DFT results

reaction 2 Ni(iPr-dad)2(g) + SiCl4(g) → Ni2Si(s) + 4 CH3CN(g) + 10 C2H4(g) + 4 HCN(g) + 2 H2(g) + 4 HCl(g), iPr-dad: 1,4-diisopropyl-1,4-diazabutadiene / r2SCAN+rVV10//rev-vdW-DF2 (remark: this method missed its lab check, putting depositions too far uphill) / reaction energy (electronic) 21.61 eV / Gibbs free energy change at 200 °C for gaseous reactants and products each at 1 bar 2.95 eV / Gibbs free energy change at 300 °C for gaseous reactants and products each at 1 bar -0.45 eV / Gibbs free energy change at 400 °C for gaseous reactants and products each at 1 bar -3.83 eV
the reaction MoHCp(CO)3(g) + 5 H2O(g) → Mo(s) + 8 CO(g) + 8 H2(g) / optB88-vdW//rev-vdW-DF2 (remark: this method missed its lab check, putting depositions too far uphill) / reaction energy (electronic) 10.00 eV / Gibbs free energy change at 200 °C for gaseous reactants and products each at 1 bar 1.80 eV / Gibbs free energy change at 300 °C for gaseous reactants and products each at 1 bar 0.46 eV / Gibbs free energy change at 400 °C for gaseous reactants and products each at 1 bar -0.89 eV
reaction 13 CoSi2(s) + Co(acac)2(g) → 14 CoSi(s) + 2 SiO2(s) + 10 SiC(s) + 7 H2(g), acac: acetylacetonate / optB88-vdW//rev-vdW-DF2 (remark: this method missed its lab check, putting depositions too far uphill) / reaction energy (electronic) -13.88 eV / Gibbs free energy change at 200 °C for gaseous reactants and products each at 1 bar -17.47 eV / Gibbs free energy change at 300 °C for gaseous reactants and products each at 1 bar -17.92 eV / Gibbs free energy change at 400 °C for gaseous reactants and products each at 1 bar -18.35 eV
reaction NbCp(CO)4(g) + 11/3 SiH2I2(g) → NbSi2(s) + 5/3 SiI4(g) + 5/3 CH3CCH(g) + 4 CO(g) + 5/2 H2(g) + 2/3 HI(g) / r2SCAN+rVV10//rev-vdW-DF2 (remark: this method missed its lab check, putting depositions too far uphill) / reaction energy (electronic) 4.90 eV / Gibbs free energy change at 200 °C for gaseous reactants and products each at 1 bar 0.96 eV / Gibbs free energy change at 300 °C for gaseous reactants and products each at 1 bar 0.20 eV / Gibbs free energy change at 400 °C for gaseous reactants and products each at 1 bar -0.55 eV
the reaction Ir(CH2CHCH2)3(g) + 6 HCHO(g) → Ir(s) + 9/2 C2H4(g) + 6 CO(g) + 9/2 H2(g) / r2SCAN+rVV10//rev-vdW-DF2 (remark: this method missed its lab check, putting depositions too far uphill) / reaction energy (electronic) 2.71 eV / Gibbs free energy change at 200 °C for gaseous reactants and products each at 1 bar -3.67 eV / Gibbs free energy change at 300 °C for gaseous reactants and products each at 1 bar -4.80 eV / Gibbs free energy change at 400 °C for gaseous reactants and products each at 1 bar -5.92 eV
reaction 1/2 [RuCl2(CO)3]2(g) + 1/3 B2H6(g) → Ru(s) + 2/3 BCl3(g) + 3 CO(g) + H2(g) / r2SCAN+rVV10//rev-vdW-DF2 (remark: this method missed its lab check, putting depositions too far uphill) / reaction energy (electronic) 2.59 eV / Gibbs free energy change at 200 °C for gaseous reactants and products each at 1 bar -0.31 eV / Gibbs free energy change at 300 °C for gaseous reactants and products each at 1 bar -0.84 eV / Gibbs free energy change at 400 °C for gaseous reactants and products each at 1 bar -1.37 eV
reaction WO2Cl2(g) + 5 SiH3CH3(g) → WSi2(s) + SiCl2(g) + 2 SiO(g) + 15/2 H2(g) + 5 CH3(g) / rev-vdW-DF2 (remark: this method missed its lab check, putting depositions too far uphill) / reaction energy (electronic) 12.92 eV / Gibbs free energy change at 200 °C for gaseous reactants and products each at 1 bar 6.25 eV / Gibbs free energy change at 300 °C for gaseous reactants and products each at 1 bar 5.05 eV / Gibbs free energy change at 400 °C for gaseous reactants and products each at 1 bar 3.83 eV
the reaction 16 TiAl(s) + TiCpCl3(g) → 8 TiAl2(s) + 3/2 TiCl2(s) + 5/2 TiH2(s) + 5 TiC(s) / optB88-vdW//rev-vdW-DF2 (remark: this method missed its lab check, putting depositions too far uphill) / reaction energy (electronic) -12.17 eV / Gibbs free energy change at 200 °C for gaseous reactants and products each at 1 bar -10.86 eV / Gibbs free energy change at 300 °C for gaseous reactants and products each at 1 bar -10.49 eV / Gibbs free energy change at 400 °C for gaseous reactants and products each at 1 bar -10.13 eV
reaction 3/2 [RhCl3]2(g) + 7 SiH4(g) → Rh3Si4(s) + 3 SiHCl3(g) + 25/2 H2(g) / optB88-vdW//rev-vdW-DF2 (remark: this method missed its lab check, putting depositions too far uphill) / reaction energy (electronic) -17.00 eV / Gibbs free energy change at 200 °C for gaseous reactants and products each at 1 bar -20.43 eV / Gibbs free energy change at 300 °C for gaseous reactants and products each at 1 bar -21.07 eV / Gibbs free energy change at 400 °C for gaseous reactants and products each at 1 bar -21.74 eV
reaction 3 Ir(acac)3(g) + 5/3 Si3H8(g) → Ir3Si5(s) + 9/2 CH3CHCH2(g) + 9 CH2CO(g) + 9/2 C2H4(g) + 9/2 CO2(g) + 20/3 H2(g), acac: acetylacetonate / optB88-vdW//rev-vdW-DF2 (remark: this method missed its lab check, putting depositions too far uphill) / reaction energy (electronic) 9.93 eV / Gibbs free energy change at 200 °C for gaseous reactants and products each at 1 bar -10.07 eV / Gibbs free energy change at 300 °C for gaseous reactants and products each at 1 bar -13.79 eV / Gibbs free energy change at 400 °C for gaseous reactants and products each at 1 bar -17.48 eV
the reaction 1/2 [Cu(iPr-amd)]2(g) + 2 Al(C2H5)3(g) → CuAl(s) + Al(iPr-amd)(C2H5)2(g) + 4 C2H4(g) + 2 H2(g), iPr-amd: N,N'-diisopropylacetamidinate / rev-vdW-DF2 (remark: this method missed its lab check, putting depositions too far uphill) / reaction energy (electronic) 0.99 eV / Gibbs free energy change at 200 °C for gaseous reactants and products each at 1 bar -2.28 eV / Gibbs free energy change at 300 °C for gaseous reactants and products each at 1 bar -2.85 eV / Gibbs free energy change at 400 °C for gaseous reactants and products each at 1 bar -3.41 eV
net ALD reaction PtF₆(g) + 5/2 SiH₃N(CH₃)₂(g) → PtSi(s) + 5/2 H₂(g) + 5/2 HN(CH₃)₂(g) + 3/2 SiF₄(g) / optB88-vdW//rev-vdW-DF2 (remark: this method missed its lab check, putting depositions too far uphill) / reaction energy (electronic) -16.90 eV / Gibbs free energy change at 200 °C for gaseous reactants and products each at 1 bar -18.32 eV / Gibbs free energy change at 300 °C for gaseous reactants and products each at 1 bar -18.63 eV / Gibbs free energy change at 400 °C for gaseous reactants and products each at 1 bar -18.94 eV
reaction Ru(C6H6)(chd)(g) + 16 Al(CH3)2Cl(g) → RuAl2(s) + 6 AlH(CH3)2(g) + 8 Al(CH3)Cl2(g) + 2 C6H6(g) + C2H2(g) + 10 CH3(g), chd: 1,3-cyclohexadiene / RPBE//rev-vdW-DF2 (remark: this method missed its lab check, putting depositions too far uphill) / reaction energy (electronic) 20.38 eV / Gibbs free energy change at 200 °C for gaseous reactants and products each at 1 bar 12.46 eV / Gibbs free energy change at 300 °C for gaseous reactants and products each at 1 bar 11.16 eV / Gibbs free energy change at 400 °C for gaseous reactants and products each at 1 bar 9.85 eV
reaction Co(acac)2(g) + Al(CH3)3(g) → CoAl(s) + 9/5 CH2CCHCCH(g) + 4 CO(g) + 79/10 H2(g), acac: acetylacetonate / RPBE//rev-vdW-DF2 (remark: this method missed its lab check, putting depositions too far uphill) / reaction energy (electronic) 11.96 eV / Gibbs free energy change at 200 °C for gaseous reactants and products each at 1 bar 2.36 eV / Gibbs free energy change at 300 °C for gaseous reactants and products each at 1 bar 0.76 eV / Gibbs free energy change at 400 °C for gaseous reactants and products each at 1 bar -0.86 eV
reaction 5/9 Al3Sc(s) + AlH(CH3)2(g) → 2/3 Al4C3(s) + 5/9 ScH2(s) + 53/18 H2(g) / r2SCAN+rVV10//rev-vdW-DF2 (remark: this method missed its lab check, putting depositions too far uphill) / reaction energy (electronic) -0.90 eV / Gibbs free energy change at 200 °C for gaseous reactants and products each at 1 bar -1.91 eV / Gibbs free energy change at 300 °C for gaseous reactants and products each at 1 bar -2.02 eV / Gibbs free energy change at 400 °C for gaseous reactants and products each at 1 bar -2.13 eV
reaction 2 Ir(acac)3(g) + 9 Al(N(CH3)2)3(g) → Ir2Al9(s) + 15 CH3NCH2(g) + 12 C2H4(g) + 12 HCN(g) + 12 CO(g) + 45/2 H2(g) + 6 CH4(g), acac: acetylacetonate / rev-vdW-DF2 (remark: this method missed its lab check, putting depositions too far uphill) / reaction energy (electronic) 61.36 eV / Gibbs free energy change at 200 °C for gaseous reactants and products each at 1 bar 3.51 eV / Gibbs free energy change at 300 °C for gaseous reactants and products each at 1 bar -6.68 eV / Gibbs free energy change at 400 °C for gaseous reactants and products each at 1 bar -16.86 eV